Task: estimate the PET-OMat-S (machine-learned potential) result for CoNiSnSi (P4mm, No. 99).
Answer: volume per atom 14.1 A^3/atom

Q: What does DFT (PBEsol) give for Hf₃ZrO₈ (P1, No. 1) (P1 ordering, 41% unlike pairs)?
A: The volume per atom is 11.4 A^3/atom.